First-principles data

* Al2NP [R3m], under biaxial strain of +1.2% in the (0001) plane: DFT-PBEsol E_strain 2.416 meV atom⁻¹, mean biaxial stress (tension positive) 2.298 GPa
* Ba2SrTi3O9 [Cmmm], under biaxial strain of -2% in the (001) plane: DFT-r2SCAN E_strain 12.47 meV atom⁻¹, mean biaxial stress (tension positive) -7.998 GPa